Simulation summary

| Compound | System | Functional | Remark | Result |
|---|---|---|---|---|
| outward hopping of atomic O at the Ru(0001) facet | subsurface (up to 2.15 Å deep) → surface, most stable site of each, for the weakest-bound O at 15.7 atoms/nm² (9/cell), others still adsorbed | r2SCAN+rVV10 on rescaled rev-vdW-DF2 geometries | not checked against measurements | Ea (overall, without ZPE) 2.66 eV |
| amorphous In-Ga-Zn oxide (In:Ga:Zn = 3:2:1) | Ga atom (bonded to 4 O; 3.73 Å from the defect) at an O vacancy holding one H (charge +1; as H on metal; the missing O was bonded to 1 In, 1 Ga and 2 Zn; nearest metals Ga at 1.9 Å, Zn at 2.3 Å, In at 2.5 Å, Zn at 2.6 Å and Ga at 3.2 Å) | HSE06 on r2SCAN geometries | such values missed their lab check; a learned potential made the glass; includes a lasting rearrangement of the glass | ⁷¹Ga C_Q -23.2 MHz |